Within HSE06, V_O in a-In-Ga-Zn-O (In:Ga:Zn = 2:3:1) (32 sampled sites that can trap electrons, Fermi level at the conduction band minimum) (remark: a learned potential made the glass; not checked against measurements) is found to have a sites stable in the +2 charge state, as a share of all sites of 62 % and a sites stable in the 0 charge state, as a share of all sites of 38 %.
O vacancy in amorphous In–Ti–O with a cation ratio In:Ti of 5:1 (19 sampled sites that can trap electrons, Fermi level at the conduction band minimum) was studied in r2SCAN (remark: a learned potential made the glass; not checked against measurements; single trapped electrons weren't searched, and may be lower in hybrids), where its sites stable in the +2 charge state, as a share of all sites equals 95 % and its sites stable in the 0 charge state, as a share of all sites equals 5 %.